## ZnAu6Ge2 in No. 12
r2SCAN results
unscreened free-electron (Drude) plasma energy: 6.12 eV
minimum unscreened plasma energy over polarizations: 5.80 eV
localised surface plasmon Q factor (−ε1/ε2) for 633 nm light: 0.71
solar energy absorption of an opaque layer: 28 %
light transmittance τv of a 10 nm layer: 21 %
spectral width of the indefinite-permittivity range: 0.00 eV

## Pd7Y3Ge4 in No. 12
r2SCAN results
unscreened free-electron (Drude) plasma energy: 2.81 eV
minimum unscreened plasma energy over polarizations: 2.54 eV
lowest plasmon energy ħω_pl: 13.86 eV
localised surface plasmon Q factor (−ε1/ε2) for 633 nm light: 0.04
solar energy absorption of an opaque layer: 44 %
light transmittance τv of a 10 nm layer: 29 %

## h-RuHfP
r2SCAN results
unscreened free-electron (Drude) plasma energy: 3.02 eV
minimum unscreened plasma energy over polarizations: 2.05 eV
lowest plasmon energy ħω_pl: 21.82 eV
solar energy absorption of an opaque layer: 48 %
light transmittance τv of a 10 nm layer: 20 %
spectral width of the indefinite-permittivity range: 0.00 eV

## AuPd6Ba2P in No. 12
r2SCAN results
unscreened free-electron (Drude) plasma energy: 2.31 eV
minimum unscreened plasma energy over polarizations: 1.59 eV
solar energy absorption of an opaque layer: 50 %
light transmittance τv of a 10 nm layer: 27 %
spectral width of the indefinite-permittivity range: 0.00 eV
interband ε2 averaged over 800–2500 nm: 21

## AlNiP in No. 216
r2SCAN results
unscreened free-electron (Drude) plasma energy: 2.69 eV
lowest plasmon energy ħω_pl: 19.75 eV
solar energy absorption of an opaque layer: 59 %
light transmittance τv of a 10 nm layer: 32 %
interband ε2 averaged over 800–2500 nm: 7.9

## Bi3SnPt4Ba2 in No. 115
r2SCAN+rVV10 results
unscreened free-electron (Drude) plasma energy: 3.96 eV
minimum unscreened plasma energy over polarizations: 2.27 eV
lowest plasmon energy ħω_pl: 11.33 eV
localised surface plasmon Q factor (−ε1/ε2) for 633 nm light: 0.29
solar energy absorption of an opaque layer: 44 %
light transmittance τv of a 10 nm layer: 36 %

## Y8Ge3AsTe3 in No. 166
r2SCAN+rVV10 results
unscreened free-electron (Drude) plasma energy: 2.14 eV
minimum unscreened plasma energy over polarizations: 1.93 eV
lowest plasmon energy ħω_pl: 15.14 eV
solar energy absorption of an opaque layer: 62 %
light transmittance τv of a 10 nm layer: 42 %
spectral width of the indefinite-permittivity range: 0.00 eV

## AlZn4Zr5 in No. 123
r2SCAN results
unscreened free-electron (Drude) plasma energy: 2.69 eV
minimum unscreened plasma energy over polarizations: 1.86 eV
lowest plasmon energy ħω_pl: 15.45 eV
solar energy absorption of an opaque layer: 45 %
light transmittance τv of a 10 nm layer: 18 %
spectral width of the indefinite-permittivity range: 0.00 eV

## InPd3Ca2 in No. 166
r2SCAN results
unscreened free-electron (Drude) plasma energy: 4.48 eV
minimum unscreened plasma energy over polarizations: 3.91 eV
lowest plasmon energy ħω_pl: 8.56 eV
localised surface plasmon Q factor (−ε1/ε2) for 633 nm light: 0.92
solar energy absorption of an opaque layer: 35 %
light transmittance τv of a 10 nm layer: 39 %

## Sc8C4O in No. 166
r2SCAN results
unscreened free-electron (Drude) plasma energy: 0.71 eV
minimum unscreened plasma energy over polarizations: 0.63 eV
lowest plasmon energy ħω_pl: 12.36 eV
solar energy absorption of an opaque layer: 61 %
light transmittance τv of a 10 nm layer: 42 %
spectral width of the indefinite-permittivity range: 0.00 eV

## Al2Rh3Mg in No. 123
r2SCAN results
unscreened free-electron (Drude) plasma energy: 5.22 eV
minimum unscreened plasma energy over polarizations: 4.79 eV
lowest plasmon energy ħω_pl: 19.24 eV
localised surface plasmon Q factor (−ε1/ε2) for 633 nm light: 0.10
solar energy absorption of an opaque layer: 42 %
light transmittance τv of a 10 nm layer: 28 %

## RuIrO4 in I41md
r2SCAN results
unscreened free-electron (Drude) plasma energy: 1.98 eV
minimum unscreened plasma energy over polarizations: 1.39 eV
lowest plasmon energy ħω_pl: 8.57 eV
localised surface plasmon Q factor (−ε1/ε2) for 633 nm light: 0.28
solar energy absorption of an opaque layer: 59 %
light transmittance τv of a 10 nm layer: 68 %

## Pd3Cu2Ga in Cmmm
r2SCAN results
unscreened free-electron (Drude) plasma energy: 5.73 eV
minimum unscreened plasma energy over polarizations: 4.91 eV
localised surface plasmon Q factor (−ε1/ε2) for 633 nm light: 0.36
solar energy absorption of an opaque layer: 35 %
light transmittance τv of a 10 nm layer: 28 %
spectral width of the indefinite-permittivity range: 0.00 eV

## Ta9Co2S6 in No. 189
r2SCAN results
unscreened free-electron (Drude) plasma energy: 1.17 eV
minimum unscreened plasma energy over polarizations: 0.95 eV
lowest plasmon energy ħω_pl: 21.44 eV
solar energy absorption of an opaque layer: 52 %
light transmittance τv of a 10 nm layer: 27 %
spectral width of the indefinite-permittivity range: 0.00 eV

## Hf2ZrRu in P4/mmm
r2SCAN results
unscreened free-electron (Drude) plasma energy: 4.72 eV
minimum unscreened plasma energy over polarizations: 3.97 eV
lowest plasmon energy ħω_pl: 13.35 eV
solar energy absorption of an opaque layer: 42 %
light transmittance τv of a 10 nm layer: 23 %
spectral width of the indefinite-permittivity range: 0.00 eV

## Sn3Ag2Ca in No. 71
r2SCAN results
unscreened free-electron (Drude) plasma energy: 4.65 eV
minimum unscreened plasma energy over polarizations: 3.44 eV
lowest plasmon energy ħω_pl: 11.92 eV
localised surface plasmon Q factor (−ε1/ε2) for 633 nm light: 0.89
solar energy absorption of an opaque layer: 28 %
light transmittance τv of a 10 nm layer: 26 %

## Cu2Pt5Si in No. 55
r2SCAN results
unscreened free-electron (Drude) plasma energy: 4.06 eV
minimum unscreened plasma energy over polarizations: 3.67 eV
lowest plasmon energy ħω_pl: 18.77 eV
localised surface plasmon Q factor (−ε1/ε2) for 633 nm light: 0.37
solar energy absorption of an opaque layer: 35 %
light transmittance τv of a 10 nm layer: 24 %

## RhPt2Au in P4/mmm
r2SCAN results
unscreened free-electron (Drude) plasma energy: 6.53 eV
minimum unscreened plasma energy over polarizations: 6.06 eV
localised surface plasmon Q factor (−ε1/ε2) for 633 nm light: 0.75
solar energy absorption of an opaque layer: 26 %
light transmittance τv of a 10 nm layer: 18 %
spectral width of the indefinite-permittivity range: 0.00 eV

## Sn3CuPt4Sr2 in No. 115
r2SCAN results
unscreened free-electron (Drude) plasma energy: 4.65 eV
minimum unscreened plasma energy over polarizations: 3.54 eV
lowest plasmon energy ħω_pl: 12.23 eV
localised surface plasmon Q factor (−ε1/ε2) for 633 nm light: 0.58
solar energy absorption of an opaque layer: 37 %
light transmittance τv of a 10 nm layer: 38 %

## In3Cu3Ba in No. 59
r2SCAN results
unscreened free-electron (Drude) plasma energy: 4.15 eV
minimum unscreened plasma energy over polarizations: 3.20 eV
lowest plasmon energy ħω_pl: 11.11 eV
localised surface plasmon Q factor (−ε1/ε2) for 633 nm light: 0.69
solar energy absorption of an opaque layer: 33 %
light transmittance τv of a 10 nm layer: 29 %

## Ru2MoV3 in No. 123
r2SCAN results
unscreened free-electron (Drude) plasma energy: 4.27 eV
minimum unscreened plasma energy over polarizations: 3.73 eV
lowest plasmon energy ħω_pl: 11.10 eV
solar energy absorption of an opaque layer: 35 %
light transmittance τv of a 10 nm layer: 11 %
spectral width of the indefinite-permittivity range: 0.00 eV

## Sc6Sn2O in P-3m1
r2SCAN results
unscreened free-electron (Drude) plasma energy: 2.35 eV
minimum unscreened plasma energy over polarizations: 1.97 eV
lowest plasmon energy ħω_pl: 14.29 eV
solar energy absorption of an opaque layer: 54 %
light transmittance τv of a 10 nm layer: 32 %
spectral width of the indefinite-permittivity range: 0.00 eV

## In6Ir5 in No. 71
r2SCAN results
unscreened free-electron (Drude) plasma energy: 4.12 eV
minimum unscreened plasma energy over polarizations: 3.06 eV
lowest plasmon energy ħω_pl: 13.07 eV
localised surface plasmon Q factor (−ε1/ε2) for 633 nm light: 0.29
solar energy absorption of an opaque layer: 44 %
light transmittance τv of a 10 nm layer: 32 %

## SnGa5Mg4 in No. 123
r2SCAN results
unscreened free-electron (Drude) plasma energy: 8.31 eV
minimum unscreened plasma energy over polarizations: 6.99 eV
lowest plasmon energy ħω_pl: 13.15 eV
localised surface plasmon Q factor (−ε1/ε2) for 633 nm light: 1.4
solar energy absorption of an opaque layer: 13 %
light transmittance τv of a 10 nm layer: 13 %

## Ba3Ga2Si3 in Cmcm
r2SCAN results
unscreened free-electron (Drude) plasma energy: 1.93 eV
minimum unscreened plasma energy over polarizations: 1.09 eV
lowest plasmon energy ħω_pl: 11.18 eV
solar energy absorption of an opaque layer: 53 %
light transmittance τv of a 10 nm layer: 24 %
spectral width of the indefinite-permittivity range: 0.00 eV

## ZnInGa3 in I4mm
r2SCAN results
unscreened free-electron (Drude) plasma energy: 7.74 eV
minimum unscreened plasma energy over polarizations: 5.95 eV
lowest plasmon energy ħω_pl: 12.81 eV
localised surface plasmon Q factor (−ε1/ε2) for 633 nm light: 1.0
solar energy absorption of an opaque layer: 19 %
light transmittance τv of a 10 nm layer: 8 %

## Al3CuNi2Hf3 in No. 189
r2SCAN results
unscreened free-electron (Drude) plasma energy: 3.12 eV
minimum unscreened plasma energy over polarizations: 1.48 eV
lowest plasmon energy ħω_pl: 16.55 eV
solar energy absorption of an opaque layer: 41 %
light transmittance τv of a 10 nm layer: 16 %
spectral width of the indefinite-permittivity range: 0.26 eV

## Sr2AgIn in P21/m
r2SCAN results
unscreened free-electron (Drude) plasma energy: 2.74 eV
minimum unscreened plasma energy over polarizations: 1.58 eV
lowest plasmon energy ħω_pl: 9.31 eV
localised surface plasmon Q factor (−ε1/ε2) for 633 nm light: 0.58
solar energy absorption of an opaque layer: 39 %
light transmittance τv of a 10 nm layer: 46 %

## Ag2PtCa8 in No. 12
r2SCAN results
unscreened free-electron (Drude) plasma energy: 3.09 eV
minimum unscreened plasma energy over polarizations: 2.98 eV
lowest plasmon energy ħω_pl: 9.74 eV
localised surface plasmon Q factor (−ε1/ε2) for 633 nm light: 1.1
solar energy absorption of an opaque layer: 34 %
light transmittance τv of a 10 nm layer: 51 %

## AuYb2 in No. 62
r2SCAN results
unscreened free-electron (Drude) plasma energy: 2.32 eV
minimum unscreened plasma energy over polarizations: 1.88 eV
lowest plasmon energy ħω_pl: 4.04 eV
extent of the optically clear region above the plasmon energy: 0.00 eV
localised surface plasmon Q factor (−ε1/ε2) for 633 nm light: 0.24
solar energy absorption of an opaque layer: 39 %

## ZnPtTiMg in No. 216
r2SCAN results
unscreened free-electron (Drude) plasma energy: 2.66 eV
lowest plasmon energy ħω_pl: 13.54 eV
localised surface plasmon Q factor (−ε1/ε2) for 633 nm light: 0.23
solar energy absorption of an opaque layer: 43 %
light transmittance τv of a 10 nm layer: 28 %
interband ε2 averaged over 800–2500 nm: 37

## Os2U in No. 194
r2SCAN results
unscreened free-electron (Drude) plasma energy: 3.08 eV
minimum unscreened plasma energy over polarizations: 2.40 eV
lowest plasmon energy ħω_pl: 15.74 eV
solar energy absorption of an opaque layer: 35 %
light transmittance τv of a 10 nm layer: 12 %
spectral width of the indefinite-permittivity range: 0.00 eV